DFT results

r²SCAN on HSE06 geometries run on zinc-blende GaAs (F-43m), Si on Ga's site next to interstitial H, charge +1, spin 1/2, about C3v symmetry, nucleus: Ga with 4 As at 2.44 to 2.46 Å, 5.88 Å from the atom with the most spin, mean of 3 alike (remark: this charge is never the stable one; the isotropic part lacks core polarization; in a test radical the isotropic part was over 25% off the all-electron value) finished: isotropic hf interaction constant a of ⁶⁹Ga = 46.8 MHz, dipolar hyperfine coupling T(⁶⁹Ga) (A∥ = A_iso + 2T) = 3.85 MHz
r²SCAN+rVV10 run on shorted PbZr0.5Ti0.5O3-based FeCAP (P4mm phase, (001) orientation) with Pd(001) electrodes, 17 metal-cation planes, (Zr,Ti)O2-ended, ordered alloy, fcc Pd coherently strained to the film, abrupt and single-domain (remark: not checked against measurements; sensitive to spin) finished: electric displacement D at the film center = 74.7 μC/cm2